Calculated properties

Formula & Space group & Functional & Computed electronic band gap [eV] \\
\hline
GdYCu2O4 & P-3m1 & HSE06 & 3.94 \\
Li$_{8}$Se$_{6}$Th & R$\bar{3}$ & HSE06 & 3.86 \\